Al2B (space group R-3m) by BLYP → volume 13.4 Å^3/atom
W4Nb3 (space group R-3m) by PBEsol+DMFT → largest long-lived d-shell local moment in the paramagnetic state 0.057 Bohr magnetons, maximum equal-time d-shell moment 1.710 Bohr magnetons, quasiparticle mass enhancement 1.034
TiIn3 (space group I4/mmm) by r²SCAN → volume 21.0 Å^3/atom
ordered WNbTe2.5Se1.5 (space group Pm) by rVV10 → crystallographic density Dx 7.749 g/cc, mean nearest-neighbour distance 2.688 Å, length of lattice vector a 6.201 Å, cell parameter along the b axis 3.577 Å, c lattice constant 13.80 Å, β (conventional cell) 91.50 °